DFT results

Hf2GaN [R-3m], Ta substituting for Hf, 1 in 14; PET-OMAD-S (machine-learned potential); substitution energy 1.04 eV
suredaite (PbSnS3), Bi at the Sn position (Bi_Sn), 1 in 8; r2SCAN+rVV10; substitution energy 1.42 eV
W2RhAl5 [P4/mmm], neutral antisite Al on the Rh sublattice (Al_Rh), 32-atom cell, from the pure elements; GGA-PBEsol (remark: doubtful); E_form -0.84 eV
LuNi4Cd [F-43m], neutral He interstitial (He_i), 24-atom cell, from the pure elements; r2SCAN+rVV10; E_form 3.76 eV
Ba3SrCu4O6 [P1]; HSE; E_f -1.79 eV atom⁻¹
ZrTiSi [P31m], neutral antisite Si on the Ti sublattice (Si_Ti), 27-atom cell; r2SCAN-L; DOS near EF (about ±0.4 eV) 0.662 states/eV per atom
CsCl-type LaTl(110) slab, 13.9 Å film; r2SCAN+SOC (remark: doubtful: it includes the strain energy of another functional's geometry); surface energy per unit area 0.80 J m⁻²
Th3P4-type La3Te4, Se at the Te position (Se_Te), 1 in 16; GGA-PBEsol; DOS near EF (about ±0.4 eV) 0.758 states/eV per atom
NbRu2Cu [P4/mmm], neutral Cu-on-Nb antisite, 32-atom cell; HSEsol; DOS near EF (about ±0.4 eV) 0.667 states/eV per atom
PtAg3 [I4/mmm], Au at the Ag position (Au_Ag) (site 1 of 2), 1 in 24; PET-OMat-S (machine-learned potential); substitution energy -0.12 eV
Pb4Cd2SnTe7 [Cm]; r²SCAN; unit-cell parameter a 7.816 angstrom; b 4.513 angstrom; c 25.90 angstrom
Ti3ZnAl2 [P4/mmm]; GGA-PBEsol (remark: without LO-TO splitting); highest optical phonon frequency at Γ 310 1/cm
kagome FeGe, Ta at the Ge position (Ta_Ge) (site 2 of 2), 1 in 18; GGA-PBEsol; unit-cell parameter a 4.905 angstrom; c 3.993 angstrom; average distance from the impurity site to the 6 nearest atoms 2.513 angstrom; relative change in volume per atom 0.773 %
Ca3Ag3AsSb2 [P-62m]; r²SCAN; volume per atom 23.9 Å³ per atom
In5GaAlP7 [R3m], neutral vacancy on the P sublattice (V_P) (site 7 of 7), 42-atom cell; HSE; computed energy separation between the highest filled and lowest empty states 0.000 eV; highest spin magnetic moment among all atomic sites 0.134 Bohr magnetons
Ga8P5As3 [P1], neutral antisite P on the As sublattice (P_As) (site 2 of 3), 32-atom cell, from the pure elements; GGA-PBEsol; E_form -0.20 eV
In6PAs5 [R3], Ge at the As position (Ge_As) (site 2 of 3), 1 in 20; r²SCAN; unit-cell parameter a 7.420 angstrom; c 21.14 angstrom; average distance from the impurity site to the 4 nearest atoms 2.598 angstrom; relative change in volume per atom 0.051 %
CoNi2Sn4 [R-3m]; rev-vdW-DF2 (remark: doubtful: it includes the strain energy of another functional's geometry); E_f -0.18 eV atom⁻¹
RuCo4Al2Si3 [Amm2]; r²SCAN; DOS near EF (about ±0.4 eV) 0.223 states/eV per atom; spin polarization near the Fermi level 47.69 %; highest spin magnetic moment among all atomic sites 0.830 Bohr magnetons
Ti5NbCo4(110) slab [P4/mmm], 4.2 Å film; optB88-vdW; WF 3.70 eV
GaAl3PAs3 [Amm2], Cd substituting for Al (next to 4 As), 1 in 18; HSE; computed largest energy gap near the Fermi level 1.778 eV; computed energy separation between the highest filled and lowest empty states 0.000 eV
NiAs-type AlAs [P6_3/mmc], Zr at the Al position (Zr_Al), 1 in 18; r2SCAN+SOC (remark: doubtful: it includes the strain energy of another functional's geometry); substitution energy -1.60 eV
ZnSiN2 [I-42d], Li at the Zn position (Li_Zn), 1 in 8; r²SCAN; computed largest energy gap near the Fermi level 3.758 eV; computed energy separation between the highest filled and lowest empty states 0.000 eV
Au3GaSn(010) slab [P2_1/m], 6.3 Å film; HSE12s+SOC; WF 4.56 eV